First-principles data

ScZn₃AlO₆ in R3m, no. 160, neutral O vacancy (site 6 of 6), 33-atom cell by HISS => calculated maximum gap around the Fermi energy 2.602 eV, calculated HOMO-LUMO energy gap ΔE_HL 2.602 eV
Ba₃NiO₄ in R3̄c, no. 167, K on the Ba site, 1 in 12 by RS-DDH (remark: doubtful) => calculated maximum gap around the Fermi energy 1.761 eV
RbSr₂O₆I in R3̄, no. 148, Cl on the I site, 1 in 4 by r2SCAN => calculated maximum gap around the Fermi energy 2.407 eV, calculated HOMO-LUMO energy gap ΔE_HL 2.407 eV
LaYTl₂S₄ in P2/m, no. 10 by r2SCAN => calculated maximum gap around the Fermi energy 1.941 eV, calculated HOMO-LUMO energy gap ΔE_HL 1.941 eV
Pb3Cd3S5Se in P1 by HSE06 => calculated maximum gap around the Fermi energy 1.550 eV, calculated HOMO-LUMO energy gap ΔE_HL 1.550 eV
BaGe3Se4 in Pm, Te substituting for Se (site 4 of 4), 1 in 16 by HSE06 (remark: doubtful: the cells may differ in a second way, such as a distortion that only some of them made, so their differences needn't come from the stated change) => calculated maximum gap around the Fermi energy 1.036 eV, calculated HOMO-LUMO energy gap ΔE_HL 1.036 eV
Zn₂In₃AlO₈ in R3̄m, no. 166, Pb on the In site, 1 in 6 by N12 => calculated maximum gap around the Fermi energy 1.137 eV, calculated HOMO-LUMO energy gap ΔE_HL 0.000 eV
Mg2Cd2STe3 in C2, As substituting for Te (site 2 of 2), 1 in 12 by DD-r2SCANH (remark: doubtful) => calculated maximum gap around the Fermi energy 1.287 eV
ScIn₂AlN₄ in R3̄m, no. 166, neutral N vacancy (next to 3 In and 3 Sc), 32-atom cell by PBEsol (remark: doubtful: the moment doesn't fit the electron count, so bands are partly filled on this k-mesh) => calculated maximum gap around the Fermi energy 1.109 eV, calculated HOMO-LUMO energy gap ΔE_HL 0.000 eV
ZnO in F4̄3m, no. 216, Pb on the Zn site, 12.5% Pb by HSE06 => calculated maximum gap around the Fermi energy 1.737 eV, calculated HOMO-LUMO energy gap ΔE_HL 1.737 eV; vs experiment: undoped ZnO (zinc blende, F-43m): band gap 3.27 eV
Al6As5Sb in P3m1, Hg substituting for Al (site 6 of 6), 1 in 24 by AM05 => calculated maximum gap around the Fermi energy 0.769 eV, calculated HOMO-LUMO energy gap ΔE_HL 0.000 eV
MgSiO3 post-perovskite in Cmcm, Nb substituting for Si, 1 in 12 by r2SCAN+rVV10 => calculated maximum gap around the Fermi energy 2.596 eV, calculated HOMO-LUMO energy gap ΔE_HL 1.210 eV; vs experiment: undoped MgSiO3 (enstatite, Pbca): band gap 8.8 eV (300 K, normal-incidence specular reflectance)